Computed values

At the PBE against the same mixture level, YGeI (P-3m1) (compare: mixture) shows an E(compound) − E(competing-phase mixture) in DFT-PBE of 59 meV atom⁻¹.